| compound | symmetry | case | method | result |
|---|---|---|---|---|
| monoclinic Rb$_3$VCO$_8$ | Cm | - | PET-MAD-S 1.6 (machine-learned potential) | shear modulus (Hill average) 12.23 GPa; Young's modulus (Hill average) 32.23 GPa; Poisson's ratio (Hill average) 0.318; longitudinal speed of sound in a polycrystal 3.641 km/s; transverse speed of sound in a polycrystal 1.883 km/s; elastic Debye temperature 246.2 K |
| tetragonal Rb$_3$FeO$_4$ | I4/mmm | - | MACE-MPA-0 (machine-learned potential) | shear modulus (Hill average) 16.19 GPa; Young's modulus (Hill average) 40.60 GPa; elastic constant C11 63.07 GPa; elastic constant C12 12.02 GPa; elastic constant C13 12.88 GPa; elastic constant C33 47.54 GPa |
| trigonal Ca$_2$SeF$_2$ | P$\bar{3}$m1 | keeping the Ca$_2$SF$_2$ lattice | LDA | shear modulus (Hill average) 46.55 GPa; Young's modulus (Hill average) 120.2 GPa; elastic constant C11 140.7 GPa; elastic constant C12 61.40 GPa; elastic constant C13 74.28 GPa |
| orthorhombic Ga$_7$N$_3$P$_3$As | Imm2 | - | PET-OMAD-S (machine-learned potential) | shear modulus (Hill average) 55.41 GPa; Young's modulus (Hill average) 141.8 GPa; Poisson's ratio (Hill average) 0.279; Vickers hardness (empirical estimate) 8.367 GPa; longitudinal speed of sound in a polycrystal 5.951 km/s; transverse speed of sound in a polycrystal 3.293 km/s |